Within DFT-PBEsol, a (100)-oriented slab of Al1 Ca1 Pt1 (about 7 Å thick, with Ga for the outermost Al) is found to have a work function of 4.00 eV.
monoclinic B4 Mg11 Mn1 N12 (Cm) (close pair) was studied in PBEsol+DMFT, where its largest lasting moment of a d shell in the paramagnet equals 4.394 μB and its largest instantaneous moment of a d shell equals 4.467 μB.
Within DFT (r2SCAN), a (001)-oriented slab of Na2 O3 Ti1 (about 8 Å thick, with K for the outermost Na) is found to have an electron affinity of 0.46 eV.
Within DFT (r2SCAN), a Fe substitutional on Pt (Fe_Pt) in tetragonal Al2 Ni1 Pt1 (I-4m2) (1 in 9) is found to have a substitution energy of 1.92 eV.